one-shot HSE06 on r2SCAN+rVV10 orbitals and geometries gives a free-standing (001) film of 6 cation layers cut from antipolar orthorhombic (Pbca) ZrO2 (indexed on a 10.1 × 5.3 × 5.1 Å cell, bare, doped with 1 Sr for Zr and 1 O vacancy per 53 Å² cell, dopants in the middle layers) (remark: not checked against measurements; the doped film is only metastable; includes a rearrangement of a face) a doping reaction energy (reactant: rock-salt SrO, by-product: monoclinic ZrO$_2$) of 0.567 eV per Sr.